First-principles data

GGA-PBEsol predicts that orthorhombic AlB2PAs2 [Imm2, No. 44] (-2% uniaxial strain along [010]) has a ΔE vs. the undeformed cell of 4.356 meV per atom and a uniaxial stress (+ tensile, − compressive) of -4.441 GPa.

r2SCAN meta-GGA gives trigonal Mg2CdZn3Te6 [P3m1, No. 156] (+1.6% biaxial strain in the (0001) plane) a ΔE vs. the undeformed cell of 4.013 meV per atom and an average in-plane stress (tensile positive) of 1.253 GPa.

r2SCAN+rVV10 predicts that Sn2PbGeSe2Te2 [Pm] (-0.8% biaxial strain in the (001) plane) has a ΔE vs. the undeformed cell of 0.915 meV per atom and an average in-plane stress (tensile positive) of -0.645 GPa.

OFR2 predicts that ThTeF2 [Pmmn] (-2.4% uniaxial strain along [001], other dimensions held) has a ΔE vs. the undeformed cell of 5.109 meV per atom and a uniaxial stress (+ tensile, − compressive) of -3.397 GPa.

GGA-PBEsol predicts that SrCu2SiS3Se [P1] (+1.6% biaxial strain in the (001) plane, other dimensions held) has a ΔE vs. the undeformed cell of 4.701 meV per atom and an average in-plane stress (tensile positive) of 2.237 GPa.

PET-OMat-S (machine-learned potential) predicts that monoclinic Cs2WO2S2 [C2/c, No. 15] (-1.5% biaxial strain in the (001) plane) has a ΔE vs. the undeformed cell of 0.795 meV per atom and an average in-plane stress (tensile positive) of -0.273 GPa.

optB86b-vdW predicts that zinc-blende GaSb (-2% biaxial strain in the (001) plane) has a ΔE vs. the undeformed cell of 5.974 meV per atom and an average in-plane stress (tensile positive) of -1.700 GPa.

r2SCAN meta-GGA predicts that trigonal Ba3HfZr2O9 [P-3m1, No. 164] (+3.38% shear strain between [0001] and [11-20]) has a ΔE vs. the undeformed cell of 5.854 meV per atom and a shear stress of 3.759 GPa.

GGA-PBEsol predicts that monoclinic ScBiO3 [Cc, No. 9] (+3% biaxial strain in the (001) plane, other dimensions held) has a ΔE vs. the undeformed cell of 14.43 meV per atom and an average in-plane stress (tensile positive) of 5.375 GPa.

r2SCAN meta-GGA predicts that rhombohedral CsIrTe2 [R-3m, No. 166] (+2.25% uniaxial strain along [0001]) has a ΔE vs. the undeformed cell of 2.420 meV per atom and a uniaxial stress (+ tensile, − compressive) of 1.107 GPa.

mBEEF predicts that rhombohedral ordered Mg0.25Cd0.75S [R3m, No. 160] (-1.5% biaxial strain in the (10-10) plane) has a ΔE vs. the undeformed cell of 3.524 meV per atom and an average in-plane stress (tensile positive) of -1.304 GPa.

MACE-MPA-0 (machine-learned potential) predicts that B33 NiTi [Cmcm, No. 63] (-1% biaxial strain in the (001) plane) has a ΔE vs. the undeformed cell of 1.379 meV per atom and an average in-plane stress (tensile positive) of -1.616 GPa.

r2SCAN meta-GGA predicts that rhombohedral InAu2Sb [R-3m, No. 166] (+2.4% uniaxial strain along [1-100]) (remark: doubtful) has a ΔE vs. the undeformed cell of 1.474 meV per atom.

r2SCAN meta-GGA predicts that trigonal InGaAl4P6 [P3m1, No. 156] (-3% biaxial strain in the (0001) plane, other dimensions held) has a ΔE vs. the undeformed cell of 27.06 meV per atom and an average in-plane stress (tensile positive) of -7.209 GPa.

r2SCAN meta-GGA predicts that cubic FrCdCl3 [Pm-3m, No. 221] (+0.75% shear strain between [110] and [001]) has a ΔE vs. the undeformed cell of 0.084 meV per atom and a shear stress of 0.121 GPa.

PET-MAD-S 1.6 (machine-learned potential) gives C15 TiCo2 [Fd-3m] (+1.8% shear strain between [001] and [110]) a ΔE vs. the undeformed cell of 1.343 meV per atom and a shear stress of 2.055 GPa.

r2SCAN meta-GGA predicts that rhombohedral K2InBiCl6 [R3, No. 146] (+2.25% shear strain between [11-20] and [0001]) has a ΔE vs. the undeformed cell of 0.364 meV per atom and a shear stress of 0.152 GPa.

GGA-PBEsol predicts that Al2BP3 [P3m1] (+3% uniaxial strain along [0001]) has a ΔE vs. the undeformed cell of 9.952 meV per atom and a uniaxial stress (+ tensile, − compressive) of 6.146 GPa.

vdW-DF2 predicts that monoclinic InSe [C2/m, No. 12] (-3% uniaxial strain along [001]) has a ΔE vs. the undeformed cell of 0.836 meV per atom and a uniaxial stress (+ tensile, − compressive) of -0.239 GPa.

r2SCAN+D3(BJ) predicts that Ba2InO3Br [P4/nmm] (-1% biaxial strain in the (001) plane) has a ΔE vs. the undeformed cell of 1.984 meV per atom and an average in-plane stress (tensile positive) of -1.609 GPa.

MACE-MPA-0 (machine-learned potential) predicts that Ag4Cl3Br [I-42m] (+0.75% uniaxial strain along [001]) has a ΔE vs. the undeformed cell of 0.017 meV per atom and a uniaxial stress (+ tensile, − compressive) of 0.025 GPa.

MACE-MPA-0 (machine-learned potential) gives herzenbergite (SnS) (-1.5% biaxial strain in the (001) plane) a ΔE vs. the undeformed cell of 1.057 meV per atom and an average in-plane stress (tensile positive) of -0.453 GPa.

r2SCAN+D3(BJ)-ATM gives trigonal Hf2TiTe6 [P-3m1, No. 164] (+2% biaxial strain in the (0001) plane, other dimensions held) (remark: doubtful) a ΔE vs. the undeformed cell of 7.312 meV per atom.

r2SCAN meta-GGA predicts that BeCdZn2S4 [R3m] (+3% biaxial strain in the (0001) plane, other dimensions held) has a ΔE vs. the undeformed cell of 17.16 meV per atom and an average in-plane stress (tensile positive) of 4.387 GPa.